We ran vdW-DF-C09 on Ti3S3Se2Te (R3, rhombohedral) (at a pressure of 0.5 GPa) and found that its DOS within ~0.2 eV of EF is 0.341 states/eV per atom. When intermetallic Co2Fe (C2/c, monoclinic) (+2.4% [010] uniaxial strain, lateral dimensions fixed) is calculated with SevenNet-0 (machine-learned potential), the elastic strain energy is 4.138 meV per atom and the σ_uniaxial (tensile > 0) is 4.977 GPa. When HfZrNbTe6 (P3m1) (+1.6% biaxial strain in the (0001) plane, other dimensions held) is calculated with r2SCAN+rVV10, the DOS within ~0.2 eV of EF is 0.425 states/eV per atom, the elastic strain energy is 4.991 meV per atom and the mean in-plane normal stress in the tension-positive convention is 1.622 GPa. We ran MACE-MPA-0 (machine-learned potential) on Cd2PtO4 (cadmium platinum oxide) (Pbam, orthorhombic) and found that its volume is 13 Å3/atom. When MgGeP2 (I-42d, tetragonal) (at a pressure of 1.5 GPa) is calculated with Hartree-Fock+SOC, the minimum optical phonon frequency ω_min at the Γ point (imaginary modes negative) is 145.3 cm-1. When Ge5SSe2Te2 (R3m, rhombohedral) is calculated with PET-OMAD-S (machine-learned potential) (remark: without LO-TO splitting), the highest-frequency Γ mode without LO–TO splitting is 233 cm-1. We ran DFT (PBEsol) on orthorhombic Ag3Sn (-1.5% axial strain in the [010] direction) and found that its minimum optical phonon frequency ω_min at the Γ point (imaginary modes negative) is 63.92 cm-1. We ran HSE06 hybrid DFT on intermetallic La2NiZn (R3m, rhombohedral) (remark: doubtful: it relaxed to a cell whose proportions differ from the given one's by over 8%) and found that its theoretical energy gap is 0.0 eV. When MgCu2GeTe4 (I-42m, tetragonal) is calculated with DFT (PBEsol), the GH is 19.51 GPa, the VRH-averaged elastic modulus E is 51.98 GPa, the second-order elastic constant C11 is 68.73 GPa, the second-order elastic constant C12 is 44.82 GPa, the second-order elastic constant C13 is 42.80 GPa and the second-order elastic constant C33 is 66.06 GPa. We ran DFT (PBEsol) on HgSn3Te3Se (Amm2, orthorhombic) and found that its volume is 30 Å3/atom. We ran HSE06 hybrid DFT on KRb3Pd2H4 (potassium rubidium palladium hydride) (Amm2, orthorhombic) (-1.6% axial strain in the [010] direction) and found that its theoretical minimum direct band gap is 1.900 eV, its elastic strain energy is 0.588 meV per atom and its σ_uniaxial (tensile > 0) is -0.507 GPa. When Sc5Nb2O12 (scandium niobium oxide) (C2/m, monoclinic) is calculated with MACE-MPA-0 (machine-learned potential), the volume is 12 Å3/atom. When Zn4AlGa3O10 (zinc aluminum gallium oxide) (Fmm2, orthorhombic) is calculated with r2SCAN meta-GGA, the minimum optical phonon frequency ω_min at the Γ point (imaginary modes negative) is -275.5 cm-1, the average high-frequency dielectric constant is 4.143 and the n∞ (orientational average) is 2.035. We ran DFT (PBEsol) on TiTaHfAl5 (P4/mmm) and found that its electrical resistivity at 300 K is 18 μΩ·cm. We ran SOGGA on RbHg4P2Bi (R-3m, rhombohedral) and found that its DOS within ~0.2 eV of EF is 0.185 states/eV per atom. When TaVSi2P2 (P4mm, tetragonal) is calculated with DFT (PBEsol), the DOS within ~0.4 eV of EF is 0.246 states/eV per atom and the ω_max(Γ) of the simulation cell is 564.1 cm-1.